r2SCAN+rVV10 gives antipolar orthorhombic (Pbca) ZrO2 with Mo on 12.5% of the cation sites and compensating vacancies on 6.25% of the cation sites (stress-free, one quasi-random Zr26Mo4O64 cell) a mean Bader charge of Mo of 2.82 e, a mean Bader charge of Zr of 2.68 e and a mean Bader charge of O of -1.27 e. DFT (r2SCAN) predicts that hexagonal molybdenum monophosphide in P$\bar{6}$m2, no. 187 has a mean Bader charge of Mo of 0.81 e and a mean Bader charge of P of -0.81 e.